Crystal, Theory, Remark, Result
the gas-phase reaction ZrI(OMe)3 → Zr(OMe)3 + I, ωB97M(2)//PBE0-D3(BJ), not checked against measurements, bond dissociation enthalpy at 298 K 361.4 kJ/mol
gas-phase reaction AlMe2(CF3) → AlMe(CF3) + Me, PBE0-D3(BJ), not checked against measurements, bond dissociation enthalpy at 298 K 336.0 kJ/mol; reaction entropy at 298 K and 1 bar 143 J/(mol K)